SrNiRuGa2 (I-4m2) by r²SCAN => number of electrons in occupied 4p states per Ga atom 2.4, DOS-weighted average of E − E_F over occupied Ga 4p states -2.51 eV
KY2OsO6 (P2_1/c) by r²SCAN => number of electrons in occupied 3p states per K atom 5.9, barycentre of the filled part of the K 3p band referenced to the valence band edge E_v -12.77 eV, number of electrons in occupied 4d states per Y atom 1.1, barycentre of the filled part of the Y 4d band referenced to the valence band edge E_v -3.82 eV, number of electrons in occupied 5d states per Os atom 5.2, barycentre of the filled part of the Os 5d band referenced to the valence band edge E_v -4.29 eV
C14H16CuN2O6 (P21/c) by r2SCAN+rVV10 => number of electrons in occupied 2p states per C atom 2.7, barycentre of the filled part of the C 2p band referenced to the valence band edge E_v -5.64 eV, number of electrons in occupied 2p states per O atom 4.8, barycentre of the filled part of the O 2p band referenced to the valence band edge E_v -4.10 eV
La2Pt4AuGa3 (P-4m2) by r²SCAN => number of electrons in occupied 5d states per La atom 2.0, DOS-weighted average of E − E_F over occupied La 5d states -3.05 eV, number of electrons in occupied 4f states per La atom 0.2, DOS-weighted average of E − E_F over occupied La 4f states -2.26 eV, number of electrons in occupied 5d states per Pt atom 8.9, DOS-weighted average of E − E_F over occupied Pt 5d states -3.59 eV